* BAlN2 in P3m1: hybrid DFT (HSE06) calculated bandgap 5.22 eV
* Na$_{3}$F$_{2}$Cl in Immm, Imm2 ordering: HSE06@PBE calculated bandgap 6.16 eV
* NbWO$_{5}$ in Amm2: DFT (PBE) (remark: doubtful: it includes the strain energy of another functional's geometry) formation energy -2.33 eV per atom
* CoPtNi$_{2}$Si$_{4}$ in Pm: vdW-DF-cx DOS within ~0.2 eV of E$_{F}$ 0.279 states/eV per atom
* BaCaAl$_{7}$Ga in P2, ε$_{biax}$ = -1% in the (010) plane: DFT (PBE) (remark: doubtful) DOS within ~0.2 eV of E$_{F}$ 0.241 states/eV per atom
* BaLaAg$_{10}$ in Pmmm: PET-MAD-S 1.6 (machine-learned potential) (remark: without LO-TO splitting) ω$_{max}$(Γ) 167 1/cm
* TiVO$_{4}$ in Pmmm, ε$_{biax}$ = -1% in the (001) plane: DFT (PBE) DOS within ~0.4 eV of E$_{F}$ 0.380 states/eV per atom, spin polarisation of the electronic states near the Fermi level 90.14 %, largest local magnetic moment (spin contribution) 1.033 μ_B, strain energy per atom 3.993 meV/atom, avg. in-plane stress (+ = tension) -5.939 GPa
* Nb$_{2}$MoRu$_{9}$ in P4/mmm, at 6 GPa: DFT (PBEsol) volume per atom 14.0 Å³/atom